We ran r²SCAN on the (01-12) surface of Lu2Cu3Zn8Al6 (R-3m) and found that its surface energy γ is 1.3 J m⁻².
We ran r2SCAN+rVV10 on monoclinic HfS$_4$Sn$_2$(10-1) (C2/m) and found that its surface energy γ is 0.2 J m⁻².
When the (112) surface of CsBa2GeO4F (I4/mcm) is calculated with r²SCAN, the surface energy γ is 0.6 J m⁻².
When monoclinic O$_9$S$_2$Sb$_2$(10-1) (C2) is calculated with PBEsol (remark: perhaps lowered by a distortion), the surface energy γ is 0.2 J m⁻².
When monoclinic Hf$_6$N$_{15}$Sc$_8$Zn(10-2) (C2/m) is calculated with r²SCAN, the surface energy γ is 1.5 J m⁻².
When monoclinic Cl$_5$Hg$_2$Tl(001) (P2$_1$/m) is calculated with r2SCAN+rVV10, the surface energy γ is 0.2 J m⁻².
We ran r²SCAN on the (001) surface of wulfenite (PbMoO4) (I41/a) and found that its surface energy γ is 0.3 J m⁻².
We ran r²SCAN on monoclinic HfOZr(10-2) (P2$_1$/c) and found that its surface energy γ is 1.9 J m⁻².